r2SCAN shifted to the HSE06 gap gives AgAuGa<sub>2</sub>O<sub>4</sub> (P-6m2) a long-wavelength refractive index of 2.41, an electronic part of the relative permittivity (ε<sub>el</sub>) of 5.81, a refractive index at a wavelength of 589 nm of 2.57, a Δn(λ → ∞) of 0.256, a Δn at 589 nm of 0.369 and a direct absorption onset at α = 1 μm⁻¹ of 3.01 eV.
Experiment gives SrCO3 (Pnma) a refractive index of 1.61 (at 589 nm) and a size of the birefringence of 0.148 (strontianite, at 589 nm). r2SCAN shifted to the HSE06 gap predicts that aragonite-type SrCO<sub>3</sub> has a long-wavelength refractive index of 1.63, an electronic part of the relative permittivity (ε<sub>el</sub>) of 2.67, a refractive index at a wavelength of 589 nm of 1.65, a Δn(λ → ∞) of 0.157, a Δn at 589 nm of 0.165 and an Abbe number (ν<sub>d</sub>) of 70.
r2SCAN shifted to the HSE06 gap gives RbMoO<sub>2</sub>(AsO<sub>4</sub>) (Fddd) a long-wavelength refractive index of 1.84, an electronic part of the relative permittivity (ε<sub>el</sub>) of 3.37, a refractive index at a wavelength of 589 nm of 1.88, a Δn(λ → ∞) of 0.104, a Δn at 589 nm of 0.114 and an Abbe number (ν<sub>d</sub>) of 29.
r2SCAN+rVV10 shifted to the HSE06 gap predicts that TlGaAl<sub>2</sub>Cl<sub>8</sub> (P-3m1) has a long-wavelength refractive index of 1.67, an electronic part of the relative permittivity (ε<sub>el</sub>) of 2.79, a refractive index at a wavelength of 589 nm of 1.70, a Δn(λ → ∞) of 0.056, a Δn at 589 nm of 0.062 and an Abbe number (ν<sub>d</sub>) of 30.
r2SCAN shifted to the HSE06 gap gives TaNbRh<sub>2</sub>Sn<sub>2</sub> (Pm) a long-wavelength refractive index of 4.24, an electronic part of the relative permittivity (ε<sub>el</sub>) of 18.0, a refractive index at a wavelength of 589 nm of 5.83, a Δn(λ → ∞) of 0.001, a Δn at 589 nm of 0.029 and a direct absorption onset at α = 1 μm⁻¹ of 1.82 eV.
r2SCAN+rVV10 shifted to the HSE06 gap predicts that Ba<sub>11</sub>Ta<sub>6</sub>S<sub>26</sub> (P1) has a long-wavelength refractive index of 2.66, an electronic part of the relative permittivity (ε<sub>el</sub>) of 7.10, a refractive index at a wavelength of 589 nm of 3.12, a Δn(λ → ∞) of 0.017, a Δn at 589 nm of 0.057 and a direct absorption onset at α = 1 μm⁻¹ of 1.69 eV.
r2SCAN+rVV10 shifted to the HSE06 gap predicts that Cs2ZnPdCl6 (I4/mmm) has a long-wavelength refractive index of 1.95, an electronic part of the relative permittivity (ε<sub>el</sub>) of 3.79, a refractive index at a wavelength of 589 nm of 2.08, a Δn(λ → ∞) of 0.094, a Δn at 589 nm of 0.069 and a direct absorption onset at α = 1 μm⁻¹ of 2.72 eV.
r2SCAN shifted to the HSE06 gap gives LaSe<sub>2</sub>F (Cm) a long-wavelength refractive index of 2.59, an electronic part of the relative permittivity (ε<sub>el</sub>) of 6.73, a refractive index at a wavelength of 589 nm of 2.86, a Δn(λ → ∞) of 0.480, a Δn at 589 nm of 0.864 and a direct absorption onset at α = 1 μm⁻¹ of 1.70 eV.
r2SCAN shifted to the HSE06 gap gives BaLa2H8 (Immm) a long-wavelength refractive index of 2.38, an electronic part of the relative permittivity (ε<sub>el</sub>) of 5.66, a refractive index at a wavelength of 589 nm of 2.59, a Δn(λ → ∞) of 0.083, a Δn at 589 nm of 0.154 and a direct absorption onset at α = 1 μm⁻¹ of 2.94 eV.
r2SCAN+rVV10 shifted to the HSE06 gap predicts that Bi<sub>2</sub>Te<sub>2</sub>BrCl (P3m1) has a long-wavelength refractive index of 3.05, an electronic part of the relative permittivity (ε<sub>el</sub>) of 9.31, a refractive index at a wavelength of 589 nm of 3.62, a Δn(λ → ∞) of 0.283, a Δn at 589 nm of 0.516 and a direct absorption onset at α = 1 μm⁻¹ of 2.04 eV.
r2SCAN shifted to the HSE06 gap predicts that Cu<sub>2</sub>InGaSe<sub>4</sub> (I-4) has a long-wavelength refractive index of 2.93, an electronic part of the relative permittivity (ε<sub>el</sub>) of 8.58, a refractive index at a wavelength of 589 nm of 3.18, a Δn(λ → ∞) of 0.032, a Δn at 589 nm of 0.049 and a direct absorption onset at α = 1 μm⁻¹ of 1.11 eV.
r2SCAN shifted to the HSE06 gap predicts that K3Mo4O13F·3H2O (P-1) has a long-wavelength refractive index of 1.88, an electronic part of the relative permittivity (ε<sub>el</sub>) of 3.54, a refractive index at a wavelength of 589 nm of 1.93, a Δn(λ → ∞) of 0.041, a Δn at 589 nm of 0.046 and an Abbe number (ν<sub>d</sub>) of 25.
r2SCAN shifted to the HSE06 gap gives SrSeF<sub>6</sub> (R-3m) a long-wavelength refractive index of 1.72, an electronic part of the relative permittivity (ε<sub>el</sub>) of 2.97, a refractive index at a wavelength of 589 nm of 1.76, a Δn(λ → ∞) of 0.052, a Δn at 589 nm of 0.050 and an Abbe number (ν<sub>d</sub>) of 30.
r2SCAN shifted to the HSE06 gap gives KCaRhH6 (F-43m) a long-wavelength refractive index of 1.92, an electronic part of the relative permittivity (ε<sub>el</sub>) of 3.67, a refractive index at a wavelength of 589 nm of 1.97, an Abbe number (ν<sub>d</sub>) of 25, a direct absorption onset at α = 1 μm⁻¹ of 4.51 eV and a computed absorption edge offset above E<sub>g</sub> of 0.24 eV.
r2SCAN+rVV10 shifted to the HSE06 gap predicts that C<sub>9</sub>H<sub>10</sub>N<sub>2</sub>O (P-1) has a long-wavelength refractive index of 1.83, an electronic part of the relative permittivity (ε<sub>el</sub>) of 3.35, a refractive index at a wavelength of 589 nm of 1.89, a Δn(λ → ∞) of 0.467, a Δn at 589 nm of 0.550 and an Abbe number (ν<sub>d</sub>) of 16.
r2SCAN+rVV10 shifted to the HSE06 gap predicts that Cs2KInI4 (P2/m) has a long-wavelength refractive index of 1.89, an electronic part of the relative permittivity (ε<sub>el</sub>) of 3.56, a refractive index at a wavelength of 589 nm of 1.96, a Δn(λ → ∞) of 0.013, a Δn at 589 nm of 0.015 and an Abbe number (ν<sub>d</sub>) of 16.